Simulation summary

Task: estimate the DFT-PBEsol result for the (101) face of CoNiSi4 (cobalt nickel silicide) (space group P4/mmm, No. 123) (thickness t = 9.2 Å).
Answer: work function 5.07 eV

Q: What does DFT-PBEsol give for a zirconium dopant on an aluminum site in ScAlO3 (scandium aluminum oxide) (space group R3c, No. 161) (12.5% Zr doping)?
A: The a-axis length is 5.124 angstrom, the c is 13.36 angstrom, the mean dopant-site bond length (CN = 6) is 2.095 angstrom and the volume change per atom is 3.733 %.

Task: estimate the DFT-r2SCAN result for a molybdenum dopant on a hafnium site in D023 HfAl3 (substitution level 1/10).
Answer: electronic DOS in a window of about ±0.4 eV centered on the Fermi energy 0.291 states/eV per atom

Task: estimate the LAK result for an ultrathin sheet of SnBiSbTe4 (space group R3m, No. 160) (layer number N = 1) (remark: doubtful: the k-points may have missed a band edge, or a crossing of bands).
Answer: electron affinity χ 4.07 eV